Simulation summary

formula	symmetry	system	functional	remark	result
quartz (SiO2)	P3221	Ga_Si–Mg_Si complex, charge -1, atom: Mg with 4 O at 1.81 to 2.02 Å, part of the defect	r2SCAN ΔSCF	such values missed their lab check, which had only other elements; the frozen core may make Mg's shifts 10 to 20% too large	Mg 2p BE shift referenced to the magnesium-on-silicon defect with charge -2 2.92 eV; Mg 2p BE shift due to initial-state effects, relative to the Mg-on-Si defect at q = -2 2.85 eV; final-state contribution to the Mg 2p core-level shift relative to Mg on the Si site in charge state -2 0.07 eV
tetragonal rutile SnO2	-	vanadium incorporated on the tin sublattice, overall spin moment 1 μB when the defect charge is 0, 2 μB when it is -1	DD-r2SCAN	such barriers missed their lab check, and real ones can be far lower	electron capture barrier E_b (classical, CCD, initial charge state q = 0) 0.00 eV; E_b (Marcus), electron capture, q = 0 0.00 eV; classical barrier for hole capture at charge state -1 (configuration-coordinate diagram) 1.22 eV; Marcus-theory energy barrier to hole capture, initial charge -1 1.14 eV
amorphous In-Zn oxide (In:Zn = 1:1)	-	O atom (bonded to 1 In and 3 Zn; 1.68 Å from the defect) at interstitial H (charge +1; as a hydroxyl; nearest metals Zn at 2.3 Å, Zn at 2.3 Å, Zn at 2.6 Å, In at 2.6 Å and In at 2.8 Å)	HSE06 on r2SCAN geometries	such values missed their lab check; a learned potential made the glass	NQCC C_Q for ¹⁷O 1.85 MHz
gaseous SnMe3I	-	name: iodotrimethyltin	binary-encounter-Bethe (BEB) theory on G0W0 levels//ωB97X-D3(BJ)	not checked against measurements	Maxwellian-averaged ionization rate coefficient at an electron temperature of 2 eV 8.4e-16 m³/s; Maxwellian-averaged ionization rate coefficient at an electron temperature of 3 eV 6e-15 m³/s; Maxwellian-averaged ionization rate coefficient at an electron temperature of 5 eV 3.5e-14 m³/s; Maxwellian-averaged ionization rate coefficient at an electron temperature of 10 eV 1.6e-13 m³/s
reaction HfH(cyclo[CCHCHCHCH])* → HfH* + cyclo[CCHCHCHCH]* on Hf/N-terminated HfN(100)	-	-	optB88-vdW//rev-vdW-DF2	the same calculation in rev-vdW-DF2 missed its lab check; DFT didn't follow the whole path	E_a from the adsorbed reactant 2.14 eV
orthorhombic Sb2Se3	Pnma	B_i, μ_i = μ_i(pure element) for every species	rev-vdW-DF2 with HSE06 band edges	a lower state may be missing; not checked against measurements	ΔH_f (E_F = E_VBM + E_g/2) 0.86 eV; most stable charge state with the Fermi level at midgap 1 e
clean c-TaN(100) with a distorted structure	-	Cl atom (in Cl2Ge; bonded to Ge, and to Ta of the surface; one of 2 alike) of reacted GeCl4 (split into Cl2Ge (on Ta) and 2 × Cl (on Ta)), areal coverage of 0.65 per square nanometer	r2SCAN on r2SCAN+rVV10 geometries	the thin slab distorts; the surface is metastable, as it has a lower form; other products may be lower	Cl Bader charge (ground state) -0.63 e; final-state Bader charge of Cl, including the core-hole charge -0.02 e; number of electrons gained by the adsorbate on core-hole formation from Bader analysis, which overestimates the charge transfer 0.56; highest minus lowest initial-state Cl 2p3/2 core-level shift (CLS) among like atoms 0.07 eV
MoF4* → MoF3* + F* on Si-terminated Mo3Si(110) with 17.7 Si/nm² preadsorbed	-	1.35 nm² of surface per periodic cell	r2SCAN+rVV10//rev-vdW-DF2	this method puts whole depositions too far uphill; the surface itself rearranges; an adsorbed state may be short-lived; the search may have missed a lower arrangement of the layer	energy change of the surface reaction, each species adsorbed on its own -1.52 eV
a-GaZnO (Ga:Zn = 5:1)	-	O atom (bonded to 2 Ga and 2 Zn; 2.85 Å from the defect) at an O vacancy with one H 2.9 Å away (charge -1; as H on metal; the missing O was bonded to 3 Ga; the metals nearest to the vacant site are Ga at 1.5 Å, Ga at 1.6 Å, Ga at 2.1 Å, Ga at 3.1 Å and Ga at 3.5 Å)	DFT-r2SCAN	not checked against measurements; a learned potential made the glass; metals trap two of the electrons; without the cell's charged background, about 0.2 eV higher per unit of positive charge; with the core hole its sign may differ	initial-state oxygen 1s core-electron binding energy minus its mean value in the film without defects -0.13 eV; defect-induced initial-state shift in the O 1s binding energy of the same atom -0.07 eV
α-Al2O3	-	Mg_Al–Cu_i complex, charge +1, spin 1/2, about C1 symmetry, nucleus: Cu with 6 O at 1.94 to 2.09 Å, 1 Mg at 2.20 Å and 1 Al at 2.26 Å, part of the defect and with the most spin	PBEsol on HSE06 geometries	transition-metal guests' couplings missed their lab check; the orbital term is left out, and may be large	anisotropic part (A∥ − A_iso)/2 of the ⁶³Cu hyperfine interaction -223 MHz
wurtzite AlN	-	Li_Al–Si_Al complex, charge state 0, C1 symmetry	DFT-r2SCAN	-	defect bond length d_Si-N (shortest) 1.713 Å; interatomic distance d_Li–N from the defect Li, averaged over 3 adjacent N atoms 1.978 Å; total spin magnetic moment 1 Bohr magnetons
amorphous Si3N4 with 4.3 NH2 and 4.3 NH per nm²	-	etch step (*N)SiF3 + HF(g) + H2O(g) → *NH + H2O(g) + SiF4(g) (HF breaking the last Si-N back bond, with H2O as the proton's relay; once the site has reacted with 2 HF; the site also has a dative bond to *NH2), at the Si that starts bonded to F at 1.61, F at 1.61, F at 1.63, N at 1.72 and N at 2.15 Å, whose 1.72 Å bond breaks, 1.16 nm² cell	r2SCAN+rVV10	one patch of a glass that a learned potential made; one site of one small amorphous model; the surface is metastable, as it has a lower form	vibrational zero-point correction to ΔE‡ with respect to the pre-reaction adsorption complex -0.02 eV; zero-point correction ΔE_ZPE to the adsorption energy of the co-adsorbed reactant pair 0.14 eV
2H-MoTe2	P63/mmc	Bi_Mo	DD-RSH-CAM	-	minimum Bi–Te interatomic distance in charge state -2 2.94 Å; displacement of Bi from the lattice site in charge state -2 0.35 Å
the aqueous oxidation of the Si-H bond of SiH2(SiH3)-H (a cluster model of silicon) by peracetic acid with HF	-	3 further explicit waters, etchant at 1 mol/L, its parts already together, one-step oxidation	PBE0-D3(BJ)/SMD//B3LYP-D4	this method missed its lab check; another saddle is lower in this method	Gibbs free energy of activation ΔG‡ at 25 °C for the greatest climb from the reactants or any previously reached minimum 124.2 kJ mol⁻¹; decadic logarithm of the Eyring–Polanyi rate per bond in s⁻¹ at 25 °C with the pre-formed etchant complex at 1 mol dm⁻³ -9.0
Ir(111), with a quarter layer of O in fcc hollows (2×2)	-	Cl atom (bonded to Al, and to Ir of the surface) of intact adsorbed AlMeCl2, coverage 0.98 per nm²	r2SCAN ΔSCF on r2SCAN+rVV10 geometries	not checked against measurements; at best metastable, as a reacted form is lower	core-level Cl 2p3/2 binding-energy shift (relative to Cl bonded to Al in gaseous AlMeCl2, after adding the adsorbate-free surface's work function) -1.81 eV; initial-state part of the Cl 2p3/2 shift (relative to Cl bonded to Al in gaseous AlMeCl2, after adding the adsorbate-free surface's work function) 1.08 eV; final-state (screening) part of the Cl 2p3/2 shift (relative to Cl bonded to Al in gaseous AlMeCl2, after adding the adsorbate-free surface's work function) -2.89 eV
YAG (Y3Al5O12)	-	Ce_Y, μ_i = μ_i(pure element) for every species	DFT-HSE06	a hybrid suits this metal reservoir poorly; not checked against measurements	ΔH_f (E_F = E_VBM + E_g/2) 0.09 eV; most stable charge state with the Fermi level at midgap 0.00 e; energy of formation for net charge +1 with the electron chemical potential at the VBM -2.97 eV; energy of formation for net charge 0 with the electron chemical potential at the VBM 0.09 eV; energy of formation for net charge -1 with the electron chemical potential at the VBM 6.28 eV
the gas-phase oxidative addition MoI4 + H2O → MoH(OH)I4	-	-	ωB97X-D3(BJ)	-	O···H separation in the product after cleavage of this bond 3.21 Å; Mayer bond order between the formerly bonded O and H atoms in the product 0.00; d(Mo–O) of the new bond in the product 1.85 Å; Mayer bond order of the new Mo-O bond in the product 1.15; d(Mo–H) of the new bond in the product 1.63 Å; Mayer bond order of the new Mo-H bond in the product 0.79
an O vacancy in amorphous In-W oxide (In:W = 5:1)	-	mean over sites	HSE06 (relaxed in HSE06)	a learned potential made the glass; probably too shallow; leaves out levels buried in the valence band, so may be too shallow	occupied Kohn–Sham defect level relative to the CBM, q = 0 -1.66 eV
a-GaZnO (Ga:Zn = 1:2)	-	Zn atom (bonded to 4 O; 3.48 Å from the defect) at an O vacancy holding one H (charge -1; as H on metal; the missing O was bonded to 1 Ga and 3 Zn; nearest metals Zn at 1.8 Å, Zn at 1.9 Å, Ga at 2.3 Å, Zn at 2.4 Å and Zn at 3.3 Å)	DFT-r2SCAN	not checked against measurements; a learned potential made the glass; metals trap two of the electrons, and in HSE06 such forms are almost never as stable as charge +1; includes a lasting rearrangement of the glass; without the cell's charged background, about 0.2 eV higher per unit of positive charge; with the core hole its sign may differ	initial-state zinc 1s core-electron binding energy minus its mean value in the film without defects -0.10 eV; defect-induced initial-state shift in the Zn 1s binding energy of the same atom -0.19 eV
reaction Ni(CO)4* → Ni(CO)3* + CO* on Ni-terminated δ-Ni2Si(100) (axes b < a < c) precovered with 4.8 I per nm²	-	1.05 nm² of surface per periodic cell	optB88-vdW//rev-vdW-DF2	the same calculation in rev-vdW-DF2 missed its lab check on clean surfaces' barriers; the layer rearranges into a higher form than its reference, and a lower one may exist; it may split as it lands; the saddle has no imaginary mode on a rigid slab	E_a from the adsorbed reactant 0.03 eV
bare Ru(10-10)	-	ordered monolayer of the phosphonic acid C8H19O3P (R-PO(OH)2 → RPO3H* + ½ H2, R = octyl)	BEEF-vdW on rev-vdW-DF2 geometries	this kind of calculation missed its lab check	most favorable packing density by energy per molecule (3.49 or 4.36) 4.36 molecules/nm²
the aqueous cleavage of the Mo-O bond of MoO2(OH)-OMoO2OH (a cluster model of MoO3) by OH⁻	-	2 further explicit waters, etchant at 1 mol/L, hydrolysis	PBE0-D3(BJ)/SMD//B3LYP-D4	this method missed its lab check; includes the metal's uptake of water; the metal may hold too few waters; forms with a further bridge, which can be much lower, were left out	complexation free energy at 25 °C (reactant complex minus separated reactants) -117.0 kJ mol⁻¹; Gibbs free energy of activation for Mo–O bond cleavage at 25 °C relative to the separated reactants -79.5 kJ mol⁻¹; product-complex free energy at 25 °C, referenced to the free reactants -95.9 kJ mol⁻¹
Ge	Fd-3m	ordered alloy with Si on 1 of 32 Ge sites, charge-neutral Ge31Si cell with I-43m symmetry, under [111] uniaxial tensile stress, remaining stresses zero	DFT-r2SCAN	-	transverse strain perpendicular to the loading direction and to [1-10] at 1% tensile strain -0.1 %; transverse strain perpendicular to the loading direction and to [1-10] at 2.5% tensile strain -0.4 %; transverse strain perpendicular to the loading direction and to [1-10] at 5% tensile strain -0.6 %; transverse strain perpendicular to the loading direction and to [1-10] at 7.5% tensile strain -0.8 %; transverse strain perpendicular to the loading direction and to [1-10] at 10% tensile strain -1.0 %; transverse strain perpendicular to the loading direction and to [1-10] at 12.5% tensile strain -1.1 %
a-GaZnO (Ga:Zn = 1:5)	-	Zn atom (bonded to 4 O; 3.03 Å from the defect) at interstitial H (charge +1; as a hydroxyl; nearest metals Zn at 2.5 Å, Zn at 2.5 Å, Zn at 2.6 Å, Zn at 2.8 Å and Zn at 2.9 Å)	LAK on r2SCAN geometries	such values missed their lab check; a learned potential made the glass; includes a lasting rearrangement of the glass	zinc-67 quadrupolar coupling C_Q 27.7 MHz
gaseous n-C4F9	-	name: nonafluorobutyl radical	G0W0@ωB97X-D3(BJ)//ωB97X-D3(BJ)	not checked against measurements	binding energy of occupied level 19, counted from the highest, with levels of like energy grouped 23.9 eV; binding energy of occupied level 20, counted from the highest, with levels of like energy grouped 25.8 eV; binding energy of occupied level 21, counted from the highest, with levels of like energy grouped 27.1 eV; binding energy of occupied level 22, counted from the highest, with levels of like energy grouped 39.1 eV; binding energy of occupied level 23, counted from the highest, with levels of like energy grouped 40.4 eV; binding energy of occupied level 25, counted from the highest, with levels of like energy grouped 41.1 eV
SiO2 on (001)-oriented Si0.5Ge0.5 strained to match the silicon lattice	-	Si atom (bonded to 2 Si at 2.33 to 2.34 Å and 1 Ge at 2.38 Å; 0.0 Å from the defect's centre; 0.7 Å into the Si0.5Ge0.5 from the interface) at a Si dangling bond (backed by two Si and one Ge, a model of the Pb1 centre) (charge -1; 0.7 Å into the Si0.5Ge0.5 from the interface) in a stack	HSE06 ΔSCF	atoms' shifts narrowly missed their lab check; one small model of the interface; the alloy is an ordered stand-in; the frozen core made Si's shifts 12% too large in test molecules	Si 2p BE shift (reference: mean line position inside defect-free Si0.5Ge0.5) -1.63 eV
hydroxylated monoclinic ZrO2(001), with 7.5 bridging OH per nm²	-	N atom (in C6H17HfN2O; bonded to 2 C and Hf; one of 2 alike) of the adsorbed product of the step O-Hf(NEtMe)3* + H2O → O-Hf(NEtMe)2(OH)* + HNEtMe (earlier: Hf(NEtMe)4 binds at O-H and loses NEtMe as HNEtMe), coverage 0.93 per nm²	r2SCAN ΔSCF on r2SCAN+rVV10 geometries	its lab check passed, but had no case like this; the product may have lower forms	N 1s binding energy (referenced to the vacuum level of the adsorbate-free surface, calibrated to one measured line) 402.14 eV
cubic Y2O3	-	Co_Y, at the Y site with 6 O neighbors (average distance 2.28 Å), spin moment 4 μB in the 0 charge state and 3 μB in the -1 charge state	DFT-HSE06	-	mass-weighted atomic displacement between the relaxed 0 and -1 charge states 1.93 amu^½ Å; largest shift in atomic position between the relaxed 0 and -1 charge states 0.25 Å
GeTe	R3m	polar rhombohedral structure, in shear on (01-1-1) along [10-11], other stresses relaxed	DFT-r2SCAN	-	ΔV/V_0 at shear strain γ = 1.4% -0.5 %; ΔV/V_0 at shear strain γ = 2.4% -0.7 %; ΔV/V_0 at shear strain γ = 3% -0.7 %; ΔV/V_0 at shear strain γ = 3.5% -0.8 %; ΔV/V_0 at shear strain γ = 3.9% -0.8 %
fluorinated monoclinic HfO2(-111), with 18.3 F per nm²	-	surface Hf atom (bonded to 4 F and 4 O; 2.2 Å below the adsorbate-free surface's top heavy atom) beside intact adsorbed SiH2(NHtBu)2, coverage 0.76 per nm²	r2SCAN+rVV10	the surface is metastable, as it has a lower form; a bond of the surface opens	shortest Hf–F bond length 1.90 Å; distance from Hf to its farthest bonded F neighbor 2.23 Å; shortest Hf–O bond length 2.09 Å; distance from Hf to its farthest bonded O neighbor 2.41 Å
Al(C2H5)(acac) adsorbed on Al/Ru-terminated RuAl(110)	-	acac: acetylacetonate	r2SCAN+rVV10//rev-vdW-DF2	the same calculation in rev-vdW-DF2 missed its lab check; the slab's lower magnetic state isn't used	formation energy ΔE_f with respect to solid aluminum and gaseous CH4, H2O and H2 3.04 eV
vitreous MgSiO3	-	one N2 molecule, most favorable site in one cell, center to nearest glass atom 2.3 Å before insertion, shortest contact after insertion 2.39 Å for N–Mg	r2SCAN+rVV10	not checked against measurements; a learned potential made the glass; bonds of the glass change	solution energy (relative to the free gas, negative if bound) 0.27 eV; ZPE correction to E_sol 0.06 eV